compound	symmetry	system	theory	calculated energy gap [eV]	lab value
Co2RuSi	Fm-3m	-	TPSS	0.00	-
HfSiO4	P2_1	-3% biaxial strain in the (001) plane, other dimensions held	B3LYP+D3(BJ)	6.61	unstrained HfSiO4 (amorphous): band gap = 6.0 eV
Ba3ZrSn2O9	P4/mmm	at 2 GPa	HSE06@PBE	3.28	-
Sn2HfZrO6	P4/mmm	-	DFT (PBEsol)	1.68	-
β-quartz GeO2	-	-	AM05	3.30	GeO2 (rutile, P42/mnm): optical gap = 5.35 eV (direct-allowed transition)
rock-salt LaTe	Fm-3m	+1.5% biaxial strain in the (110) plane, other dimensions held	r²SCAN+rVV10	0.00	unstrained LaTe (NaCl type, Fm-3m): band gap = 0 eV (a metal, no gap)
BiInSe3	-	sheet	HSE06@PBE	1.70	-
MoCu5	P6_322	-	DFT (PBEsol)	0.00	-